| compound | space group | functional | result | experiment |
|---|---|---|---|---|
| chalcopyrite copper aluminium disulphide | - | HSE06 | mean electron effective mass 0.23 electron masses | electron mass 0.12 m_e (single crystal, exciton reflectivity analysis) |
| PbBiPO6 | P312, no. 149 | r²SCAN | elastic Debye temperature 339.4 K | - |